Calculated properties

When Sc at the Si position (Sc_Si) in β-Si3N4 is calculated with HSE, the distance between Sc and its nearest neighbor N in the 0 charge state is 1.96 Å, the Sc displacement from the ideal lattice site, charge state 0 is 0.14 Å, the distance between Sc and its nearest neighbor N in the -1 charge state is 1.97 Å, the Sc displacement from the ideal lattice site, charge state -1 is 0.14 Å, the distance between Sc and its nearest neighbor N in the -3 charge state is 1.99 Å and the Sc displacement from the ideal lattice site, charge state -3 is 0.31 Å.